Computed values

Crystal & Space group & Case & Method & Electronic permittivity, as AMSET was given it \\
\hline
PdSiSe & Pca21 & temperature: 900, bands: hse06, carriers: holes, doping: 19 & perturbation theory (r2SCAN) & 21.6 \\